Simulation summary

Within WC, HfSb2 (space group P4/nmm) is found to have a density of states within about 0.2 eV of the Fermi level of 0.377 states/eV per atom. Within r²SCAN+D3(BJ)-ATM, InAl3P4 (space group Pmm2) is found to have a static permittivity of 10.1. Within PBE0-1/3, Cs3VO2S2 (space group Imm2) is found to have a calculated smallest direct gap of 4.808 eV. InGaAl2N4 (space group Pmm2) was studied in GAM, where its lowest optical phonon at the zone centre (negative if imaginary) equals 124.4 cm⁻¹, its mean electronic relative permittivity equals 5.557 and its long-wavelength refractive index (mean over directions) equals 2.357.